First-principles data

Compound & Symmetry & Case & Method & Remark & WF [eV] \\
\hline
CrNi$_4$(100) surface & I4/m & 8.3 Å film & optB88-vdW & doubtful & 4.4 \\